First-principles data

| Compound | Space group | Method | Remark | Alloy formation enthalpy from the Immm parent compounds La3As2Se and La3P2Se [meV per atom] |
|---|---|---|---|---|
| monoclinic La3AsPSe | C2/c | DFT (LDA) | doubtful: it includes the strain energy of another functional's geometry | 1.241 |
| monoclinic La6AsP3Se2 | C2 | optB88-vdW | doubtful: it includes the strain energy of another functional's geometry | 1.448 |